At the HSE06 on r²SCAN+rVV10 geometries level, the 180° domain wall on (10-10) in wurtzite AgI (the zigzag inversion boundary IDB*) (remark: not checked against measurements; small changes of the gap are unreliable) shows a theoretical band gap (of a single domain, on the supercell's k-mesh) of 2.53 eV, a theoretical band gap (with the walls, on the supercell's k-mesh) of 2.42 eV, a valence band maximum relative to that of a single domain of -0.04 eV and a conduction-band edge shift relative to a single domain of -0.15 eV.
According to rev-vdW-DF2, the elementary step CH3C(C)CHC(C)CH2* + * → CH3C(C)CHC(C)CH* + H* on Ru(0001) has a carbon-hydrogen distance in the activated complex (bond being broken) of 1.68 angstrom, a transition-state imaginary-mode wavenumber with immobile slab atoms, sign dropped of 842 cm^-1, a total net Bader charge of the adsorbed species in the TS geometry of -1.27 e and a ZPE correction to E_a,fwd of -0.18 eV.
According to DFT-r2SCAN, an In atom (bonded to 5 O; 3.39 Å from the defect) at an O vacancy holding one H (charge -1; as H on metal; the missing O was bonded to 3 Ga; nearest metals Ga at 1.9 Å, Ga at 2.4 Å, Ga at 2.5 Å, Ga at 2.7 Å and Zn at 3.4 Å) in amorphous InGaZnO4 (cooled at 3 K/ps) (remark: such values missed their lab check, which had only other elements; a learned potential made the glass; it may ionize in a larger cell; metals trap two of the electrons, and in HSE06 such forms are almost never as stable as charge +1) has a nuclear quadrupole interaction constant C_Q(¹¹⁵In) of -357 MHz and an asymmetry η_Q of the quadrupole coupling tensor of 0.89.
According to LAK ΔSCF on r²SCAN geometries, an O atom (of a hydroxyl; neighbours In at 2.14 Å (which has 5 O), Zn at 2.46 Å (5 O), In at 2.48 Å (6 O), In at 2.52 Å (6 O); H at 1.012 Å; 1.01 Å from the defect) at interstitial H (charge -1; as a hydroxyl; nearest metals In at 2.6 Å, In at 2.7 Å, In at 2.8 Å, In at 2.9 Å and In at 2.9 Å) in amorphous In-Zn oxide (In:Zn = 5:1) (remark: a learned potential made the glass; it may ionize in a larger cell; metals trap two of the electrons, and in HSE06 such forms are almost never as stable as charge +1; includes a lasting rearrangement of the glass; without the cell's charged background, about 0.2 eV higher per unit of positive charge) has an O 1s BE shift vs. mean O BE of the defect-free film of 1.54 eV.
At the BEEF-vdW on rescaled rev-vdW-DF2 geometries level, substitutional Cl at the Ni site 5.0 Å below the Ni/Si-terminated NiSi(010) surface (indices refer to a cell with b < a < c) (remark: the same calculation in rev-vdW-DF2 missed its lab check on pure metals) shows a substitution energy with Cl referenced to HCl(g) − ½ H2(g) and Ni to ferromagnetic bulk Ni of 5.39 eV.
According to ωB97M-V//r²SCAN+rVV10 with a CCSD(T) cluster correction, the etch step (*Si)SiH3 + HCl(g) → *SiH + SiH3Cl(g) (HCl breaking the last Si-Si back bond) on Si(111) terminated with one H per outermost Si atom (periodic surface cell, 1.15 nm² in area) (remark: not checked against measurements) has a ΔE_ads before reaction (negative if bound) of -0.14 eV, a ΔE_r from isolated reactants to desorbed products of -0.57 eV, an energy of reaction from the isolated reactants to the adsorbed products, without desorption of -0.77 eV and a product desorption energy of 0.21 eV.
According to HSE06 on r²SCAN+rVV10 geometries, a freestanding (011)-oriented monoclinic ZrO2 (P21/c) thin film with a thickness of 8 cation layers (biaxially strained by +1.5%, no adsorbates) (remark: not checked against measurements; the k-mesh can miss a band edge) has an electron affinity (EA) based on the bulk conduction band edge, averaged over the top and bottom surfaces of 1.61 eV.
At the r²SCAN+rVV10 level, a surface Al atom (bonded to 9 Al, and to O of the adsorbate; 0.1 Å above the adsorbate-free surface's top heavy atom; one of 3 alike) beside reacted O3 (split into 3 × O (on Al)) on clean Al(111) surface (coverage 0.91 × 10¹⁴ cm⁻²) (remark: other products may be lower) shows a minimum bond distance r_min(Al–Al) of 2.77 angstrom, a d_max(Al–Al) of 2.88 angstrom and a bond length between surface Al and adsorbate O of 1.83 angstrom.
According to RPBE on r²SCAN geometries, Cr on Cu's site in CuAl2 (I4/mcm) has a magnetic moment on the Cr atom of 2.18 Bohr magnetons.
At the PBE0-D3(BJ)/SMD//B3LYP-D4 with 12 explicit outer waters level, the aqueous-phase ligand exchange between [NbO(OH)3(H2O)2] and HF yielding [NbOF(OH)2(H2O)2] + H2O (remark: not checked against measurements, and ωB97M-V/SMD's mean absolute error on binding constants is 1.8 log units) shows a log K value for the reaction at 25 °C of 7.1.
According to scalar-relativistic LDA, a pair of neutral As and Xe atoms in vacuum (lowest electronic state found, relative to the separated-atom limit) (remark: not checked against measurements) has an interaction energy ΔE_int at 0.3 Å of 10446.3 eV, an interaction energy ΔE_int at 0.35 Å of 7092.9 eV, an interaction energy ΔE_int at 0.4 Å of 4955.6 eV, an interaction energy ΔE_int at 0.45 Å of 3487.6 eV, an interaction energy ΔE_int at 0.5 Å of 2532.8 eV and an interaction energy ΔE_int at 0.6 Å of 1440.3 eV.
According to PBEsol + Boltzmann transport with a constant relaxation time, CaBe2Ge2 (P4/nmm) (r2SCAN lattice parameters and atomic positions) (remark: the same calculation in r2SCAN missed its lab check on Hall coefficients for a constant mean free path; so anisotropic that a polycrystal's value can lie far from the mean) has a low-field Hall coefficient R_0 for H ∥ a at T = 295 K of 4.05 ×10⁻¹⁰ m³/C, an initial slope dρ_H/dB of the ordinary Hall resistivity at 295 K for B ∥ c (negative if electron-like) of 1.05 ×10⁻¹⁰ m³/C and an ordinary R_H at 295 K (low-field limit, directional average, negative if electron-like) of 3.06 ×10⁻¹⁰ m³/C.